DFT results

CH₃CH(CH₃)OH(ads) → CH₃C(CH₃)OH(ads) + H(ads) on Mo(110) at a CH₂CHCH₂ precoverage of 2.7 nm⁻² (1.12 nm² cell) was studied in harmonic transition-state theory on RPBE//rev-vdW-DF2 (remark: may be too fast, as any rise to the separated fragments isn't counted; the reactant is unbound in this method, so this means little), where its log₁₀ of the forward rate constant kf (s⁻¹) at 200 °C equals -1.3, its log₁₀ of the forward rate constant kf (s⁻¹) at 300 °C equals 1.2 and its log₁₀ of the forward rate constant kf (s⁻¹) at 400 °C equals 3.0.
Within harmonic transition-state theory on optB88-vdW//rev-vdW-DF2, the reaction Al(C2H5)3* → Al(C2H5)2* + C2H5* on Al-terminated Al3Ti(110) precovered with 17.9 Ti per nm² (1.4 nm² cell) (remark: the same calculation in rev-vdW-DF2 missed its lab check on clean surfaces' barriers; the program warned about an electronic state; an adsorbed state may be short-lived; it may split as it lands; no saddle, and the path may rise further; may be too fast, as any rise to the separated fragments isn't counted) is found to have a log₁₀ of the forward rate constant kf (s⁻¹) at 200 °C of 12.4, a log₁₀ of the forward rate constant kf (s⁻¹) at 300 °C of 12.5 and a log₁₀ of the forward rate constant kf (s⁻¹) at 400 °C of 12.5.
the reaction HCOOH* → HCO* + OH* on Ir(111) precovered with 1.9 (MeCp) per nm² (1.61 nm² cell) was studied in harmonic transition-state theory on r2SCAN+rVV10//rev-vdW-DF2 (remark: the same calculation in rev-vdW-DF2 missed its lab check on clean surfaces' barriers), where its log₁₀ of the forward rate constant kf (s⁻¹) at 200 °C equals 9.3, its log₁₀ of the forward rate constant kf (s⁻¹) at 300 °C equals 9.7, its log₁₀ of the forward rate constant kf (s⁻¹) at 400 °C equals 10.0 and its common logarithm of the rate constant of the back reaction in s⁻¹ per site, at 300 °C and unit coverages equals 8.9.
Within harmonic transition-state theory on RPBE//rev-vdW-DF2, hydrogen transfer from cyclo[C(CH₃)CH₂CH₂CH₂CH₂]* to the Al-terminated D0_23-ZrAl₃(110) surface, giving cyclo[C(CH₃)CH₂CH₂CH₂CH]* + H* is found to have a log₁₀ of the forward rate constant kf (s⁻¹) at 200 °C of 2.5, a log₁₀ of the forward rate constant kf (s⁻¹) at 300 °C of 4.4, a log₁₀ of the forward rate constant kf (s⁻¹) at 400 °C of 5.7 and a common logarithm of the rate constant of the back reaction in s⁻¹ per site, at 300 °C and unit coverages of 5.1.
Within harmonic transition-state theory on RPBE//rev-vdW-DF2, dissociation of adsorbed CH₃CCHCCH₂ into CH₃CCHCCH* and H* on Al-terminated NiAl(100) is found to have a log₁₀ of the forward rate constant kf (s⁻¹) at 200 °C of 3.4, a log₁₀ of the forward rate constant kf (s⁻¹) at 300 °C of 5.2, a log₁₀ of the forward rate constant kf (s⁻¹) at 400 °C of 6.5 and a common logarithm of the rate constant of the back reaction in s⁻¹ per site, at 300 °C and unit coverages of 4.6.
Within harmonic transition-state theory on rev-vdW-DF2, Al–N(CH₃)₂ bond scission in Al(N(CH₃)₂)2Cl* yielding Al(N(CH₃)₂)Cl* and N(CH₃)₂* on the Al/Ru-terminated RuAl(110) slab (remark: this method missed its lab check on barriers) is found to have a log₁₀ of the forward rate constant kf (s⁻¹) at 200 °C of 6.5, a log₁₀ of the forward rate constant kf (s⁻¹) at 300 °C of 7.6, a log₁₀ of the forward rate constant kf (s⁻¹) at 400 °C of 8.4, a common logarithm of the rate constant of the back reaction in s⁻¹ per site, at 300 °C and unit coverages of 9.8 and a log10 of the reactive uptake coefficient per gas-surface collision at T = 300 °C of 0.0.
CH₃CH(CH₃)OH(a) → CH₃CH(CH₃)O(a) + H(a) on Ru(0001) precovered with 1.3 1,5-COD/nm² (1.59 nm² cell, cod: 1,5-cyclooctadiene) was studied in harmonic transition-state theory on r2SCAN+rVV10//rev-vdW-DF2 (remark: the same calculation in rev-vdW-DF2 missed its lab check on clean surfaces' barriers; may be too fast, as any rise to the separated fragments isn't counted), where its log₁₀ of the forward rate constant kf (s⁻¹) at 200 °C equals 8.8, its log₁₀ of the forward rate constant kf (s⁻¹) at 300 °C equals 9.5 and its log₁₀ of the forward rate constant kf (s⁻¹) at 400 °C equals 10.1.
Within harmonic transition-state theory on RPBE//rev-vdW-DF2, the surface reaction CH₂C_ads → CH₂_ads + C_ads over Rh(100) (remark: further bonds break past the saddle) is found to have a log₁₀ of the forward rate constant kf (s⁻¹) at 200 °C of 1.0, a log₁₀ of the forward rate constant kf (s⁻¹) at 300 °C of 3.1, a log₁₀ of the forward rate constant kf (s⁻¹) at 400 °C of 4.7 and a common logarithm of the rate constant of the back reaction in s⁻¹ per site, at 300 °C and unit coverages of 1.6.
Within harmonic transition-state theory on RPBE//rev-vdW-DF2, the reaction Sc(acac)3* + H* → Sc(acac)2* + Hacac* on Sc/Si-terminated ScSi(010) (axes c < a < b) (Hacac: acetylacetone (enol), acac: acetylacetonate) is found to have a log10 of the site-normalized forward rate constant in s⁻¹ at unit coverages, 200 °C of -16.5, a log10 of the site-normalized forward rate constant in s⁻¹ at unit coverages, 300 °C of -11.3, a log10 of the site-normalized forward rate constant in s⁻¹ at unit coverages, 400 °C of -7.6 and a common logarithm of the rate constant of the back reaction in s⁻¹ per site, at 300 °C and unit coverages of -8.6.
the reaction ScCp2Cl* → Sc(cyclo[CCHCHCHCH])CpCl* + H* on Al/Sc-terminated Al3Sc(111) precovered with 10.3 Sc per nm² (2.03 nm² cell) was studied in harmonic transition-state theory on RPBE//rev-vdW-DF2 (remark: the program warned about an electronic state; an adsorbed state may be short-lived; it may split as it lands; the surface itself rearranges; may be too fast, as any rise to the separated fragments isn't counted), where its log₁₀ of the forward rate constant kf (s⁻¹) at 200 °C equals 9.1, its log₁₀ of the forward rate constant kf (s⁻¹) at 300 °C equals 9.8 and its log₁₀ of the forward rate constant kf (s⁻¹) at 400 °C equals 10.4.
Within harmonic transition-state theory on rev-vdW-DF2, the reaction W(CH3)* → W* + CH3* on Si-terminated tetragonal WSi2(112) precovered with 14.5 Si per nm² (1.24 nm² cell) (remark: this method missed its lab check on clean surfaces' barriers; the surface itself rearranges; the search may have missed a lower arrangement of the layer) is found to have a log₁₀ of the forward rate constant kf (s⁻¹) at 200 °C of 5.6, a log₁₀ of the forward rate constant kf (s⁻¹) at 300 °C of 6.8 and a log₁₀ of the forward rate constant kf (s⁻¹) at 400 °C of 7.6.
Within harmonic transition-state theory on rev-vdW-DF2, the reaction Al(CH3)Cl2* → Al(CH3)Cl* + Cl* on Al-terminated Ni2Al3(10-11) (remark: this method missed its lab check on barriers) is found to have a log₁₀ of the forward rate constant kf (s⁻¹) at 200 °C of 9.1, a log₁₀ of the forward rate constant kf (s⁻¹) at 300 °C of 9.8, a log₁₀ of the forward rate constant kf (s⁻¹) at 400 °C of 10.3, a common logarithm of the rate constant of the back reaction in s⁻¹ per site, at 300 °C and unit coverages of 11.0 and a log10 of the reactive uptake coefficient per gas-surface collision at T = 300 °C of 0.0.